DFT results

Calculations on Ca4Ga2As2S3 (R-3m) with DFT (r2SCAN) yield a calculated smallest direct gap of 1.32 eV. Calculations on brizziite (NaSbO3) with HSE06, on the structure from r²SCAN yield a high-frequency dielectric constant (HSE06) of 3.01. With time-dependent LDA, we obtain for LiS4Cl (C2) a main EELS peak energy (TDDFT) of 18.7 eV. With DFT (r2SCAN), we obtain for LiAlS2 (I-42d) a clamped-ion dielectric permittivity ε(∞) of 4.00, a lowest zone-centre optical mode frequency of 139 cm⁻¹, a highest zone-centre vibrational frequency including the LO shift of 523 cm⁻¹ and a mean wavenumber of the polar vibrational modes of 360 cm⁻¹. With r²SCAN with independent particles and HSE06's gap, we obtain for Rb2TeO3 (P-3) an independent-particle electronic dielectric constant of 2.90, an Abbe value of 30.4, a spread in the absorption edge across light polarizations of 0.21 eV and an α at λ = 589 nm of 0.00 per μm. With DFT (r2SCAN), we obtain for Rb2Ca2Si3O9 (Pc) a ρ of 3.08 g/cm3, an E_hull (compound itself excluded from the hull) of -11 meV/atom and a cohesive energy per atom of 5.83 eV/atom. Calculations on NdAlSi (I41md) with DFT (PBEsol) yield a constant-volume pressure rise per kelvin at room temperature from DFT-PBEsol of 2.54 MPa/K and a magnitude of the PBEsol mean coefficient of linear thermal expansion α_L at room temperature of 9.7 ppm/K. Calculations on ThNbB4 (P6/mmm) with DFT (PBEsol) yield an average volume per atom of 10.9 Å³/atom. With hybrid DFT (HSE06), we obtain for CaHF (P42/mmc) a calculated smallest direct gap of 4.23 eV. Calculations on SrSeBr (P21/c) with DFT (r2SCAN) yield a magnetization M of 0.00 μ_B/atom. With DFT (r2SCAN), we obtain for Ta2WCN2 (Pm) a magnetization M of 0.00 μ_B/atom. Calculations on LiZn2GaO4 (I-42m) with hybrid DFT (HSE06) yield a magnetization M of 0.00 μ_B/atom.